{"compound": "half-Heusler TiPtGe", "space_group": "F4̄3m", "system": "(110) face, 8.4 Å film", "method": "PBEsol", "E_vac − E_CBM [eV]": 4.2}
{"compound": "tetragonal WO3", "space_group": "P4/ncc", "system": "(100) surface, 7.9 Å film", "method": "LDA", "E_vac − E_CBM [eV]": 6.9, "experiment": "WO3 (P21/c): electron affinity = 6.4 eV"}
{"compound": "WSeTe", "space_group": "P3̄m1", "system": "two-dimensional crystal, 4 layers", "method": "HSE06@PBE", "E_vac − E_CBM [eV]": 3.1}
{"compound": "Ga₃As₂Sb", "space_group": "Imm2", "system": "(010) face, 18.5 Å film", "method": "revPBE", "E_vac − E_CBM [eV]": 4.2}
{"compound": "rutile hafnium oxide", "space_group": "P4₂/mnm", "system": "(001) face, 9.7 Å film", "method": "vdW-DF-C09", "E_vac − E_CBM [eV]": 2.0, "experiment": "HfO2 (phase not stated): electron affinity = 2.7 eV"}
{"compound": "scandium aluminate", "space_group": "R3c", "system": "(112̄0) face, 7.6 Å film", "method": "vdW-DF-C09", "E_vac − E_CBM [eV]": 2.9}
{"compound": "C", "space_group": "Fd-3m", "system": "(111) surface, 4.1 Å film, hydrogen-capped", "method": "PBEsol", "E_vac − E_CBM [eV]": 1.0}
{"compound": "SnSSe", "system": "two-dimensional crystal", "method": "HSE06", "remark": "doubtful", "E_vac − E_CBM [eV]": 4.8}
{"compound": "rock-salt scandium nitride", "space_group": "Fm3̄m", "system": "(001) face, 11.2 Å film", "method": "PBE", "E_vac − E_CBM [eV]": 3.6}
{"compound": "β-tin telluride", "system": "(001) face, 9.4 Å film", "method": "HSE06", "E_vac − E_CBM [eV]": 3.7, "experiment": "SnTe (cubic, Fm-3m): electron affinity = 4.5 eV (298 K)"}
{"compound": "TiSiC2", "space_group": "P3m1", "system": "(11-20) surface, 8.0 Å film", "method": "PW91", "E_vac − E_CBM [eV]": 3.5}
{"compound": "CdAsO3", "system": "sheet", "method": "PBEsol", "E_vac − E_CBM [eV]": 6.2}
{"compound": "3C-SiC", "space_group": "F-43m", "system": "(110) surface, 4.6 Å film, hydrogen-capped", "method": "PBEsol", "E_vac − E_CBM [eV]": 2.7}
{"compound": "Ga₂S₂Te", "space_group": "I4₁md", "system": "(100) face, 7.2 Å film", "method": "r2SCAN+rVV10", "E_vac − E_CBM [eV]": 3.3}
{"compound": "chalcopyrite silver indium telluride", "system": "(110) face, 6.8 Å film", "method": "HSE06@PBE", "E_vac − E_CBM [eV]": 4.1}
{"compound": "ordered Hf₀.₅Ti₀.₅O₂", "space_group": "C2/m", "system": "(001) face, 6.5 Å film", "method": "optB88-vdW", "E_vac − E_CBM [eV]": 4.7}